Simulation summary

Task: estimate the HSE06 hybrid DFT result for interstitial O in amorphous InGaZnO4 (cooled at 270 K/ps) (at a site where it rests at charge 0 as a peroxide ion, with O bonded to Zn at 2.02 Å, Ga at 2.06 Å, and O bonded to Ga at 1.98 Å, Zn at 2.03 Å) (remark: a learned potential made the glass; not checked against measurements, and a related check on crystals missed; the RPA puts such levels lower in energy; one site in one model; includes a lasting rearrangement of the glass).
Answer: transition level below conduction band (0/-2) 1.22 eV